DFT results

[BEEF-vdW] Na1 Nb1 O6 Sr1 Ti1 in F-43m (remark: doubtful): hole eff. mass (directional harmonic avg.) = 1.507 m_e